Calculated properties

Crystal  Functional  Remark  E<sub>elec</sub>(products) − E<sub>elec</sub>(reactants) [eV]  Reaction free energy ΔG(T = 200 °C, p<sub>i</sub> = 1 bar for each gas) [eV]  Reaction free energy ΔG(T = 300 °C, p<sub>i</sub> = 1 bar for each gas) [eV]  Reaction free energy ΔG(T = 400 °C, p<sub>i</sub> = 1 bar for each gas) [eV]
reaction Ni(EtCp)2(g) + 3 AlH(CH3)2(g) → NiAl(s) + 2 Al(CH3)3(g) + 2 cyclo[C(CHCH3)CHCHCHCH](g) + 5/2 H2(g)  optB88-vdW//rev-vdW-DF2  this method missed its lab check, putting depositions too far uphill  -1.12  -2.73  -3.02  -3.31